DFT results

We ran r2SCAN on Pd₁₁Zr₉ (space group I4/m) and found that its absorption of a small sphere in water (400 to 700 nm) is 17 μm²/μm³ and its absorption of a small sphere in water (700 to 1350 nm) is 6.0 μm²/μm³. When Pt₂Pd₇Sr₃ (space group R3̄m) is calculated with r2SCAN, the absorption of a small sphere in water (400 to 700 nm) is 18 μm²/μm³ and the absorption of a small sphere in water (700 to 1350 nm) is 5.1 μm²/μm³. We ran r2SCAN on Al₆ZnPdSr₂ (space group R3̄) and found that its absorption of a small sphere in water (400 to 700 nm) is 13 μm²/μm³ and its absorption of a small sphere in water (700 to 1350 nm) is 4.1 μm²/μm³. When ZnCu₂Ni₅ (space group I4/mmm) is calculated with r2SCAN, the absorption of a small sphere in water (400 to 700 nm) is 19 μm²/μm³ and the absorption of a small sphere in water (700 to 1350 nm) is 3.6 μm²/μm³. When Zn₃Ni₄Sc₂ (space group Cmce) is calculated with r2SCAN, the absorption of a small sphere in water (400 to 700 nm) is 16 μm²/μm³ and the absorption of a small sphere in water (700 to 1350 nm) is 4.3 μm²/μm³. We ran r2SCAN on Sc₄AlC₂Bi (space group P6̄m2) and found that its absorption of a small sphere in water (400 to 700 nm) is 19 μm²/μm³ and its absorption of a small sphere in water (700 to 1350 nm) is 6.2 μm²/μm³. We ran r2SCAN on Sc₄GeC₂Sb (space group P6̄m2) and found that its absorption of a small sphere in water (400 to 700 nm) is 19 μm²/μm³ and its absorption of a small sphere in water (700 to 1350 nm) is 5.0 μm²/μm³. We ran r2SCAN on V4WRu (space group Cmmm) and found that its absorption of a small sphere in water (400 to 700 nm) is 8.9 μm²/μm³ and its absorption of a small sphere in water (700 to 1350 nm) is 3.5 μm²/μm³.